Simulation summary

At the HSE06@PBE level, As2 Ba1 Ga2 (space group P21/c, #14) shows a calculated minimum vertical band gap of 1.877 eV.